DFT results

amorphous InGaZnO_x (In/Ga/Zn molar ratio 4/1/1), O atom (neighbours Ga at 2.04 Å (which has 5 O), In at 2.19 Å (4 O), In at 2.20 Å (4 O), In at 2.21 Å (5 O); 2.54 Å from the defect) at an O vacancy with one H 2.5 Å away (charge -1; as H on metal; the missing O was bonded to 4 In; the metals nearest to the vacant site are In at 1.9 Å, In at 2.0 Å, In at 2.0 Å, In at 2.4 Å and In at 3.7 Å) by LAK ΔSCF on r²SCAN geometries (remark: not checked against measurements; a learned potential made the glass; the structure isn't a minimum in HSE06; it may ionize in a larger cell; metals trap two of the electrons, and in HSE06 such forms are almost never as stable as charge +1; includes a lasting rearrangement of the glass; without the cell's charged background, about 0.2 eV higher per unit of positive charge) => core-level O 1s binding-energy shift (relative to its element's mean in the defect-free film) 0.13 eV
amorphous In-Ga-Zn oxide (In:Ga:Zn = 2:1:3), O atom (of a hydroxyl; neighbours Zn at 2.05 Å (which has 5 O), Zn at 2.09 Å (5 O), In at 2.27 Å (6 O); H at 1.014 Å; 1.01 Å from the defect) at interstitial H (charge -1; as a hydroxyl; nearest metals Zn at 2.2 Å, In at 2.4 Å, In at 2.6 Å, Zn at 2.7 Å and Zn at 2.8 Å) by LAK ΔSCF on r²SCAN geometries (remark: a learned potential made the glass; it may ionize in a larger cell; metals trap two of the electrons, and in HSE06 such forms are almost never as stable as charge +1; without the cell's charged background, about 0.2 eV higher per unit of positive charge) => core-level O 1s binding-energy shift (relative to its element's mean in the defect-free film) 0.93 eV